When Mn2Pt3Rh3 in Pmmm is calculated with r²SCAN, the states at Fermi level with spin-orbit coupling is 0.70 per eV per atom and the cohesive energy with spin-orbit coupling is 5.10 eV/atom.

When BiEuNO5 in Cm is calculated with r²SCAN, the electrons per atom (filled shells, Bi 6p) is 1.4, the band centre from the Fermi level (filled shells, Bi 6p) is -5.40 eV, the electrons per atom (filled shells, N 2p) is 1.9, the band centre from the Fermi level (filled shells, N 2p) is -10.82 eV, the electrons per atom (filled shells, O 2p) is 4.5 and the band centre from the Fermi level (filled shells, O 2p) is -5.36 eV.